First-principles data

crystal  space group  functional  computed least direct gap [eV]
Ca<sub>9</sub>Sb<sub>4</sub>As<sub>2</sub>O<sub>2</sub>  I4/m  DFT-HSE06  1.41
BaLaO(BO<sub>3</sub>)  P-42<sub>1</sub>m  DFT-HSE06  4.35